Simulation summary

monoclinic Pd6CuGa5 (P2/m), (001) surface, film thickness 18.4 Å by HSE12s -> calculated energy band gap 0.00 eV
MnFe3Ni (I4mm), (110) surface, 5.9 Å film by DFT-HSE06 -> electronic density of states near the Fermi level (within about 0.2 eV) 0.280 states/eV per atom, degree of spin polarisation around E_F -23.79 %, maximum site-projected spin moment 3.597 Bohr magnetons
monoclinic CaBiS2Br (C2/m) by MACE-MPA-0 (machine-learned potential) -> modulus of rigidity (Hill average) 16.13 GPa, Hill-averaged Young's modulus 40.85 GPa, Poisson's ratio (Voigt–Reuss–Hill average) 0.266, isotropic aggregate V_P 3.308 km/s, transverse wave speed c_T in a polycrystalline solid 1.867 km/s, θ_D from elastic constants 203.1 K
Mo6CoAg (Pm-3), neutral Ag-on-Co antisite, 32-atom cell by DFT-PBEsol (remark: doubtful) -> total spin moment m_s of the cell 1.319 Bohr magnetons, maximum site-projected spin moment 0.307 Bohr magnetons